Simulation summary

VCrGaC (space group P-3m1) / DFT-r2SCAN / softest optical mode frequency at q = 0 (negative if unstable): 101.8 cm^-1
Zn$_{2}$HgSe$_{2}$Te (space group #8) / PET-OMat-S (machine-learned potential) / cell volume per atom: 27.7 Å^3/atom
Rb$_{2}$NaNbO$_{4}$ (space group #121) / DFT-PBEsol / conduction-band effective mass: 0.61 m0
1T-VSe$_{2}$ (space group #164), at 1.5 GPa / DFT-PBEsol / total magnetic moment per atom: 0.21 Bohr magnetons per atom
Zr$_{2}$Mo$_{3}$Ni (space group #166) / DFT-HSE06 / cell volume per atom: 16.9 Å^3/atom
V5Ge3 (space group P63/mcm) / DFT-PBEsol / electronic density of states near the Fermi level (within about 0.4 eV): 0.980 states/eV per atom / spin polarization near the Fermi level: 0.78 % / maximum local spin moment: 0.281 μB
V$_{2}$Sb (space group #139) / PET-OMat-S (machine-learned potential) / heat of formation: -0.04 eV per atom
PbCd$_{3}$S$_{4}$ (space group #6) / DFT-PBEsol / calculated E$_{g}$: 0.89 eV